Calculated properties

| crystal | symmetry | system | theory | computed E_g^dir (G0W0, no excitonic effects) [eV] |
|---|---|---|---|---|
| HgBa2F6 | P2_1/c | gap: G0W0 | G0W0@r2SCAN | 6.84 |
| Al3Ca2O6 | I-43m | gap: G0W0 | G0W0@r2SCAN | 2.71 |